Calculated properties

With r2SCAN+rVV10, we obtain for the Hf-Co-Cu compound Hf<sub>3</sub>Co<sub>2</sub>Cu [P4/mmm, no. 123] a density of electronic states g(E) within roughly 0.4 eV on either side of the Fermi level of 0.859 states/eV per atom.
With DFT-r2SCAN, we obtain for neutral Ti<sub>Ba</sub> in barium titanium ruthenium oxide Ba<sub>2</sub>TiRuO<sub>6</sub> [P4/mmm, no. 123] (30-atom host supercell) a density of electronic states g(E) within roughly 0.4 eV on either side of the Fermi level of 0.197 states/eV per atom, a spin polarization ratio near the Fermi energy of -67.76 %, a total spin moment per cell of 4 μB and a highest spin magnetic moment among all atomic sites of 0.913 μB.